Simulation summary

r²SCAN+rVV10 run on regular silicon-silicon bond near the interface of Si4O5N2 on Si(001), 0.1 Å into the amorphous Si4O5N2 from interface 2, total charge 0, reaction: among the atoms of Si-Si + H2O, a step that breaks Si-Si and O-H and forms Si-H, Si-O and Si-H (remark: one path at one site in one model; not checked against measurements) finished: initial-state energy relative to the isolated neutral site and gas-phase H2O = -0.12 eV, energy change from the isolated neutral site and gaseous H2O to the final state = 1.26 eV
HISS run on vacant O site near the boundary between non-crystalline SiO2 and non-crystalline InGaZnO4, 5.9 Å into the amorphous SiO2 from interface 2, total charge 0, reaction: Si-Si + H2O → Si-OH + H-Si (remark: one path at one site in one model; not checked against measurements) finished: initial-state energy relative to the isolated neutral site and gas-phase H2O = -0.17 eV, transition-state energy relative to the isolated neutral site and gas-phase H2O = 1.92 eV, energy change from the isolated neutral site and gaseous H2O to the final state = -0.16 eV
RPBE run on ordinary Si–Si bond in the vicinity of the interface of nitrided SiO2 with (001) silicon, 1.2 Å into the Si from interface 1, total charge 0, reaction: Si-Si + H2O → Si-OH + H-Si (remark: one path at one site in one model; not checked against measurements) finished: initial-state energy relative to the isolated neutral site and gas-phase H2O = 0.24 eV, transition-state energy relative to the isolated neutral site and gas-phase H2O = 2.23 eV, energy change from the isolated neutral site and gaseous H2O to the final state = 0.95 eV
r²SCAN+rVV10 run on a regular Si-O bond near the interface of amorphous HfO2 on amorphous SiO2, 1.3 Å into the amorphous SiO2 from interface 1, total charge 0, reaction: Si-O + H2O → Si-OH + H-O (remark: one path at one site in one model; not checked against measurements) finished: initial-state energy relative to the isolated neutral site and gas-phase H2O = -0.59 eV, transition-state energy relative to the isolated neutral site and gas-phase H2O = 2.92 eV, energy change from the isolated neutral site and gaseous H2O to the final state = 1.96 eV
HISS run on O vacancy near the interface of SiO2 on the polar faces of 4H-SiC, 5.2 Å into the amorphous SiO2 from interface 1, the Si face, (0001), of 4H-SiC against SiO2, total charge 0, reaction: Si-Si + H2O → Si-OH + H-Si (remark: one path at one site in one model; not checked against measurements) finished: initial-state energy relative to the isolated neutral site and gas-phase H2O = 0.02 eV, transition-state energy relative to the isolated neutral site and gas-phase H2O = 1.28 eV, energy change from the isolated neutral site and gaseous H2O to the final state = -2.26 eV